Calculated properties

Q: What does r²SCAN give for a neutral vanadium-site vacancy in V₆PtGa (space group Pm3̄, cubic) (32-atom cell, μ_i = μ_i(pure element))?
A: The defect formation energy is 2.51 eV.

Q: What does LDA give for a neutral Sc vacancy (next to 2 P, 1 S and 3 Sb) in Sc4Sb2PS (space group P2/m) (32-atom cell, from the pure elements) (remark: doubtful: it includes the strain energy of another functional's geometry)?
A: The defect formation energy is 3.73 eV.

Q: What does PBEsol give for neutral antisite Al on the Y sublattice in YPd₂Al (space group P6₃/mmc, hexagonal) (32-atom cell, μ_i = μ_i(pure element))?
A: The defect formation energy is 1.32 eV.

Task: estimate the PBEsol result for a neutral Bi-site vacancy in Zr₂BiO₂ (space group I4/mmm, tetragonal) (25-atom cell, μ_i = μ_i(pure element)).
Answer: defect formation energy 2.39 eV